Simulation summary

Task: estimate the r²SCAN+U result for AuCu8Ag3O6 (113) in P-1.
Answer: surface energy γ 0.44 J/m^2

Task: estimate the DFT-r2SCAN result for Ga2Mo2C (0001) in P63/mmc.
Answer: surface energy γ 1.85 J/m^2